Computed values

As measured, Fe (bcc, Im-3m) has a mean surface energy of 2.1 J/m². PBEsol gives a Fe(111) slab (Fm3̄m) (thickness t = 5.9 Å) (remark: doubtful) a surface energy per unit area of 3.0 J/m2. PET-OMat-S (machine-learned potential) gives a C₂PdRb₂(112̄0) slab (P3̄m1) (thickness t = 8.2 Å) a surface energy per unit area of 0.3 J/m2. PBEsol predicts that a HfNTi(100) slab (Pmn2₁) (thickness t = 9.4 Å) has a surface energy per unit area of 2.7 J/m2. PBE gives a HfO₆Sr₂Ti(100) slab (I4/m) (thickness t = 8.5 Å) a surface energy per unit area of 1.0 J/m2. PET-OMat-S (machine-learned potential) gives the (010) surface of ZrTiNiSi3 (Amm2) (3.7 Å film) a surface energy per unit area of 1.5 J/m2. BLYP predicts that an ordered Mg₀.₅Zn₀.₅O(112̄0) slab (P3m1) (thickness t = 4.9 Å) (remark: doubtful: it includes the strain energy of another functional's geometry) has a surface energy per unit area of 1.1 J/m2. r²SCAN gives the (110) surface of HfTiN2 (P4/mmm) (4.3 Å film) (remark: doubtful: it includes the strain energy of another functional's geometry) a surface energy per unit area of 1.5 J/m2. Measurements on the (111) surface of F2Sr (Fm-3m) find a surface energy of 0.356 J/m² (single crystal, (111) face, cleavage). LDA predicts that the (111) face of strontiofluorite (F₂Sr) (thickness t = 9.9 Å) (remark: doubtful: it includes the strain energy of another functional's geometry) has a surface energy per unit area of 0.5 J/m2. LDA gives a NiSi₂Ti(100) slab (Pmn2₁) (thickness t = 3.8 Å) a surface energy per unit area of 1.9 J/m2. revPBE predicts that a CdMg₂O₃(101̄0) slab (P3̄m1) (thickness t = 5.3 Å) (remark: doubtful: it includes the strain energy of another functional's geometry) has a surface energy per unit area of 2.1 J/m2. r²SCAN gives a L10 PdZn(101) slab (P4/mmm) (thickness t = 13.3 Å) (remark: doubtful: it includes the strain energy of another functional's geometry) a surface energy per unit area of 1.4 J/m2. SevenNet-l3i5 (machine-learned potential) predicts that a rock-salt BaO(110) slab (Fm3̄m) (thickness t = 11.9 Å) has a surface energy per unit area of 0.7 J/m2. PBEsol predicts that a CY₂ electride(112̄0) slab (R3̄m) (thickness t = 10.7 Å) has a surface energy per unit area of 1.4 J/m2. EAM (force field) predicts that a Ta₂W(110) slab (P4/mmm) (thickness t = 4.6 Å) has a surface energy per unit area of 2.1 J/m2. PET-OMAD-S (machine-learned potential) predicts that a N₃V₂(101̄0) slab (P3̄m1) (thickness t = 4.8 Å) has a surface energy per unit area of 2.3 J/m2. SevenNet-l3i5 (machine-learned potential) gives an AlSi₂SrZn(112̄0) slab (P3m1) (thickness t = 4.2 Å) a surface energy per unit area of 0.8 J/m2.